When a palladium atom occupying a nickel lattice site (Pd$_\text{Ni}$) in trigonal Ni$_2$Al$_3$ (space group P$\bar{3}$m1) (element-rich limits at μ$_i$ = μ$_i$(pure element) or where a vacancy formation energy reaches zero, other compounds neglected) is calculated with PBEsol on r2SCAN geometries (remark: not checked against measurements), the Pd impurity formation energy in the Ni-rich limit, referenced to bulk Pd is -0.22 eV and the Pd impurity formation energy in the Al-rich limit, referenced to bulk Pd is -1.77 eV.
We ran PBEsol on r2SCAN+rVV10 geometries on a shorted capacitor of polar (Pca21) Hf0.5Zr0.5O2 (001) between O-ended IrO2(100) electrodes (8 cation planes thick, ordered alloy, rutile IrO2 strained to fit the film, abrupt single-domain model, polarization counted from cubic fluorite, with 1/2 O removed for each outermost cation at its top interface) (remark: not checked against measurements; an electrode reconstructed; such voltages were far off in lab checks, mostly with the wrong sign) and found that its V$_{built}$-in (top-electrode minus bottom-electrode electron barrier, zero electric displacement) is -0.70 V.
We ran B3LYP-D4/C-PCM with no outer waters on [Sn(C$_3$H$_2$O$_4$)(OH)]− in water (distorted trigonal pyramidal, singlet, ligand bound by 2 carboxyl O; ligand, in any protonation state: malonate) and found that its Sn–O(carboxyl) bond length is 2.203 Å and its Sn–O$_{OH}$ distance is 2.088 Å.
When Hf on Al's site next to Hf on Al's site in α-Al2O3 (space group R-3c) (charge 0, spin 1, about Ci symmetry, nucleus: O with 2 Al at 1.77 to 1.86 Å and 2 Hf at 2.07 to 2.11 Å, 2.07 Å from the atom with the most spin, mean of 2 alike) is calculated with DFT-HSE06 (remark: the ground state is unsure), the smallest-magnitude principal value of the ¹⁷O hyperfine tensor is -0.84 MHz, the intermediate-magnitude principal value of the ¹⁷O hyperfine tensor is 1.12 MHz, the ¹⁷O principal hyperfine coupling constant (largest in magnitude) is 6.84 MHz and the core spin-polarisation contribution to A$_{iso}$(¹⁷O) is 1.49 MHz.
We ran DD-RSH-CAM on a molybdenum atom occupying an aluminum lattice site (Mo$_\text{Al}$) in cubic ordered In$_{0.25}$Al$_{0.75}$As (space group P$\bar{4}$3m) (atomically ordered alloy) and found that its luminescence band width at 300 K for capture of an electron by the defect with charge +1 is 0.26 eV.
We ran DLPNO-CCSD(T)/CBS//B3LYP-D4 plus ωB97M-V/SMD solvation on the aqueous cleavage of the Si-Si bond of SiF3-SiH2PH2 (a cluster model of phosphorus-doped silicon) by water (+3 explicit H2O, pure H2O, associative) (remark: this method missed its lab check) and found that its Gibbs energy change ΔG for forming the prereaction complex from the separated reactants at 25 °C is 24.7 kJ mol⁻¹, its Gibbs free energy difference ΔG at 25 °C of transition state 1 (Si-O formation accompanied by H transfer) with respect to the sum of the isolated reactants is 53.5 kJ mol⁻¹, its Gibbs free energy of the intermediate (adduct) relative to the separated reactants at 25 °C is 25.5 kJ mol⁻¹, its ΔG‡ measured from the separated reactants at 25 °C (TS2: Si–Si scission and H transfer) is 100.6 kJ mol⁻¹ and its Gibbs free energy of the product complex relative to the separated reactants at 25 °C is -87.8 kJ mol⁻¹.
We ran RPBE//r2SCAN+rVV10 on the reaction Pb* + 2 F* + HI(g) → Pb vacancy + PbFI(g) + HF(g) at a top Pb atom (originally bonded to 7 F) on β-PbF$_2$(111) surface (1.35 nm^2 surface supercell) (remark: r2SCAN+rVV10 missed its lab check on which materials etch; may include a rearrangement of the surface; the vacancy's form may be peculiar to r2SCAN+rVV10) and found that its net reaction energy per atom removed is 2.32 eV.
We ran PBEsol on HSE06 geometries on the complex formed by antisite carbon on the silicon sublattice and a gallium atom occupying a silicon lattice site (C$_\text{Si}$–Ga$_\text{Si}$) in 4H-SiC (4H polytype, charge 0, spin 1/2, on the hexagonal site of Si and the quasi-cubic site of Si, about Cs symmetry, nucleus: Si with 4 C at 1.87 to 1.93 Å, 1.93 Å from the atom with the most spin, mean of 2 alike) and found that its ∫(ρ↑ − ρ↓) dV over the atom's Voronoi cell is 0.008 electrons.
We ran rev-vdW-DF2//r2SCAN+rVV10 on the reaction Zr* + 4 F* + 2 Hhfac(g) → Zr vacancy + ZrF2(hfac)2(g) + 2 HF(g) at a top Zr atom (originally bonded to 6 F; already out on the surface, 6.4 Å from its lattice site) on F-terminated m-ZrO$_2$($\bar{1}$11) (18.0 F nm⁻²) (rebuilt surface geometry, in-plane cell area 1.33 nm²) (remark: r2SCAN+rVV10 missed its lab check on which materials etch; the last uptake includes an O atom's return to its site; the surface has many rebuilt forms, and lower ones may exist; the surface is metastable, as it has a lower form) and found that its net reaction energy per atom removed is 1.80 eV.
We ran BEEF-vdW on rescaled rev-vdW-DF2 geometries on Mo(100) with subsurface interstitial N (1.3 nitrogen atoms per nm², in the most stable of the sites lying 2.15 to 4.3 Å under the surface) (remark: the same calculation in rev-vdW-DF2 missed its lab check on pure metals; reference state: run without spin, though it may be magnetic) and found that its energy relative to the adsorbed state N* is 2.61 eV.
When Cl diffusion along the coincidence interface of W(001) with TiN(001) (matched at 8:9 surface cells, rotated by 45°, TiN strained by -0.2% and -0.2%) is calculated with DFT-r2SCAN (remark: this method missed its lab check; an idealized interface), the E$_{seg}$ relative to the most stable bulk W site (negative = bound) is -4.16 eV.
We ran r2SCAN on r2SCAN+rVV10 geometries on a surface Pd atom (bonded to 9 Pd, and to N of the adsorbate; 0.3 Å above the adsorbate-free surface's top heavy atom; one of 3 alike) beside intact adsorbed HfCp(NMe2)3 on bare Pd(111) (coverage 0.95 per nm²) and found that its initial-state Bader charge of Pd (no core hole) is 0.02 e and its Pd Bader charge (core-hole state, incl. hole charge) is 0.20 e.